Simulation summary

Compound & System & Method & Remark & Result \\
\hline
hydrogen interstitial in low-density a-InGaZnO4 with a density of 5.24 g cm⁻³ & structure 7, 168 atoms per cell & DD-PBE0 + transition-state theory with r²SCAN prefactors & a learned potential made the glass; the activation energy is too high, to judge by measurements & log D (base 10, D in cm²/s) for the +1 charge state at 100 °C -18.1; log D (base 10, D in cm²/s) for the +1 charge state at 200 °C -14.4; log D (base 10, D in cm²/s) for the +1 charge state at 300 °C -12.1; log D (base 10, D in cm²/s) for the +1 charge state at 400 °C -10.5 \\
interstitial H in amorphous Ga2O3 & 180-atom sample no. 3 & DD-PBE0 + transition-state theory with r²SCAN prefactors & a learned potential made the glass; the activation energy is too high, to judge by measurements & log D (base 10, D in cm²/s) for the +1 charge state at 100 °C -18.7; log D (base 10, D in cm²/s) for the +1 charge state at 200 °C -15.0; log D (base 10, D in cm²/s) for the +1 charge state at 300 °C -12.6; log D (base 10, D in cm²/s) for the +1 charge state at 400 °C -11.0 \\
missing oxygen atom in amorphous In-Ga-Zn oxide with In, Ga and Zn in the atomic ratio 4:2:3 & sample-averaged value & DD-PBE0 + transition-state theory with r²SCAN prefactors & a learned potential made the glass; not checked against measurements & log10 of the defect diffusion coefficient in cm²/s at 100 °C, with the Fermi level at the CBM and trapping at charge 0 -22.3; log10 of the defect diffusion coefficient in cm²/s at 200 °C, with the Fermi level at the CBM and trapping at charge 0 -17.7; log10 of the defect diffusion coefficient in cm²/s at 300 °C, with the Fermi level at the CBM and trapping at charge 0 -14.7; log10 of the defect diffusion coefficient in cm²/s at 400 °C, with the Fermi level at the CBM and trapping at charge 0 -12.6 \\
V_O in amorphous Ga-Zn-O (Ga:Zn = 1:5 at. ratio) & structure 4, 150 atoms per cell & HSE06 (relaxed in HSE06) + transition-state theory with r²SCAN prefactors & a learned potential made the glass; not checked against measurements & log D (base 10, D in cm²/s) for the +2 charge state at 100 °C -20.3; log D (base 10, D in cm²/s) for the +2 charge state at 200 °C -16.1; log D (base 10, D in cm²/s) for the +2 charge state at 300 °C -13.5; log D (base 10, D in cm²/s) for the +2 charge state at 400 °C -11.6 \\
missing oxygen atom in amorphous In-Ga-Zn oxide with In, Ga and Zn in the atomic ratio 3:1:2 & structure 2, 168 atoms per cell & HSE06 (relaxed in HSE06) + transition-state theory with r²SCAN prefactors & a learned potential made the glass; not checked against measurements & log D (base 10, D in cm²/s) for the +2 charge state at 100 °C -21.2; log D (base 10, D in cm²/s) for the +2 charge state at 200 °C -17.2; log D (base 10, D in cm²/s) for the +2 charge state at 300 °C -14.6; log D (base 10, D in cm²/s) for the +2 charge state at 400 °C -12.8 \\
missing oxygen atom in amorphous In-Ga-Zn oxide with In, Ga and Zn in the atomic ratio 3:2:1 & structure 2, 174 atoms per cell & r²SCAN + transition-state theory & a learned potential made the glass; not checked against measurements; corrected for the glass's own relaxation & log D (base 10, D in cm²/s) for the +2 charge state at 100 °C -19.4; log D (base 10, D in cm²/s) for the +2 charge state at 200 °C -15.7; log D (base 10, D in cm²/s) for the +2 charge state at 300 °C -13.2; log D (base 10, D in cm²/s) for the +2 charge state at 400 °C -11.5 \\
H_i defect in amorphous In-Ga oxide, cation ratio In:Ga = 1:2 & sample-averaged value & HISS + transition-state theory with r²SCAN prefactors & a learned potential made the glass; the activation energy is too high, to judge by measurements & log10 of the defect diffusion coefficient in cm²/s at 100 °C, with the Fermi level at the CBM and trapping at charge -1 -21.3; log10 of the defect diffusion coefficient in cm²/s at 200 °C, with the Fermi level at the CBM and trapping at charge -1 -17.0; log10 of the defect diffusion coefficient in cm²/s at 300 °C, with the Fermi level at the CBM and trapping at charge -1 -14.2; log10 of the defect diffusion coefficient in cm²/s at 400 °C, with the Fermi level at the CBM and trapping at charge -1 -12.3 \\
V_O in amorphous Ga-Zn-O (Ga:Zn = 5:1 at. ratio) & structure 8, 174 atoms per cell & HISS + transition-state theory with r²SCAN prefactors & a learned potential made the glass; not checked against measurements & log D (base 10, D in cm²/s) for the +2 charge state at 100 °C -26.8; log D (base 10, D in cm²/s) for the +2 charge state at 200 °C -21.4; log D (base 10, D in cm²/s) for the +2 charge state at 300 °C -17.9; log D (base 10, D in cm²/s) for the +2 charge state at 400 °C -15.5 \\
H interstitial in amorphous In-Ga-Zn-O (In:Ga:Zn = 1:3:2) & structure 2, 168 atoms per cell & HSE06 + transition-state theory with r²SCAN prefactors & a learned potential made the glass; the activation energy is too high, to judge by measurements & log D (base 10, D in cm²/s) for the +1 charge state at 100 °C -19.1; log D (base 10, D in cm²/s) for the +1 charge state at 200 °C -15.2; log D (base 10, D in cm²/s) for the +1 charge state at 300 °C -12.7; log D (base 10, D in cm²/s) for the +1 charge state at 400 °C -10.9 \\
H interstitial in amorphous In-Ga-Zn-O (In:Ga:Zn = 5:1:6) & structure 7, 162 atoms per cell & DD-PBE0 + transition-state theory with r²SCAN prefactors & a learned potential made the glass; the activation energy is too high, to judge by measurements & log D (base 10, D in cm²/s) for the +1 charge state at 100 °C -16.4; log D (base 10, D in cm²/s) for the +1 charge state at 200 °C -13.3; log D (base 10, D in cm²/s) for the +1 charge state at 300 °C -11.2; log D (base 10, D in cm²/s) for the +1 charge state at 400 °C -9.8 \\
V_O in amorphous In-Zn-O (In:Zn = 5:1 at. ratio) & structure 1, 174 atoms per cell & DD-PBE0 + transition-state theory with r²SCAN prefactors & a learned potential made the glass; not checked against measurements & log D (base 10, D in cm²/s) for the +2 charge state at 100 °C -18.2; log D (base 10, D in cm²/s) for the +2 charge state at 200 °C -14.7; log D (base 10, D in cm²/s) for the +2 charge state at 300 °C -12.4; log D (base 10, D in cm²/s) for the +2 charge state at 400 °C -10.9 \\
H interstitial in amorphous In-Ga-Zn-O (In:Ga:Zn = 10:1:1) & structure 4, 177 atoms per cell & HSE06 + transition-state theory with r²SCAN prefactors & a learned potential made the glass; the activation energy is too high, to judge by measurements & log D (base 10, D in cm²/s) for the +1 charge state at 100 °C -21.5; log D (base 10, D in cm²/s) for the +1 charge state at 200 °C -17.5; log D (base 10, D in cm²/s) for the +1 charge state at 300 °C -14.8; log D (base 10, D in cm²/s) for the +1 charge state at 400 °C -12.9 \\
an O vacancy in amorphous In-Ga-Zn oxide (In:Ga:Zn = 1:2:1) & 171-atom sample no. 6 & r²SCAN + transition-state theory & a learned potential made the glass; not checked against measurements & log D (base 10, D in cm²/s) for the +2 charge state at 100 °C -19.7; log D (base 10, D in cm²/s) for the +2 charge state at 200 °C -15.9; log D (base 10, D in cm²/s) for the +2 charge state at 300 °C -13.5; log D (base 10, D in cm²/s) for the +2 charge state at 400 °C -11.8 \\
H_i defect in amorphous In-Sn oxide, cation ratio In:Sn = 9:1 & structure 5, 153 atoms per cell & HSE06 (relaxed in HSE06) + transition-state theory with r²SCAN prefactors & a learned potential made the glass; the activation energy is too high, to judge by measurements & log D (base 10, D in cm²/s) for the +1 charge state at 100 °C -16.6; log D (base 10, D in cm²/s) for the +1 charge state at 200 °C -13.6; log D (base 10, D in cm²/s) for the +1 charge state at 300 °C -11.7; log D (base 10, D in cm²/s) for the +1 charge state at 400 °C -10.4 \\
missing oxygen atom in amorphous In-Ga-Zn oxide with In, Ga and Zn in the atomic ratio 1:1:2 & structure 4, 162 atoms per cell & r²SCAN + transition-state theory & a learned potential made the glass; not checked against measurements; corrected for the glass's own relaxation & log D (base 10, D in cm²/s) for the +2 charge state at 100 °C -15.5; log D (base 10, D in cm²/s) for the +2 charge state at 200 °C -12.5; log D (base 10, D in cm²/s) for the +2 charge state at 300 °C -10.7; log D (base 10, D in cm²/s) for the +2 charge state at 400 °C -9.5 \\
H interstitial in amorphous In-Ga-Zn-O (In:Ga:Zn = 2:3:1) & structure 2, 174 atoms per cell & HSE06 (relaxed in HSE06) + transition-state theory with r²SCAN prefactors & a learned potential made the glass; the activation energy is too high, to judge by measurements & log D (base 10, D in cm²/s) for the +1 charge state at 100 °C -22.2; log D (base 10, D in cm²/s) for the +1 charge state at 200 °C -17.8; log D (base 10, D in cm²/s) for the +1 charge state at 300 °C -14.9; log D (base 10, D in cm²/s) for the +1 charge state at 400 °C -12.9 \\